{"compound": "Sn5O2(PO4)2", "space_group": "P-1", "method": "r2SCAN", "highest lattice vibrational frequency [cm-1]": 1107, "highest zone-center longitudinal optical phonon frequency [cm-1]": 1107, "average phonon frequency [cm-1]": 383, "first-moment Debye temperature [K]": 735, "width of the widest forbidden frequency range between phonon bands [cm-1]": 303, "zero-point energy (ZPE) [meV per atom]": 71.3}
{"compound": "Sm3NiGaS7", "space_group": "P63", "method": "r2SCAN", "highest lattice vibrational frequency [cm-1]": 395, "highest zone-center longitudinal optical phonon frequency [cm-1]": 395, "average phonon frequency [cm-1]": 195, "first-moment Debye temperature [K]": 375, "width of the widest forbidden frequency range between phonon bands [cm-1]": 40, "zero-point energy (ZPE) [meV per atom]": 36.3}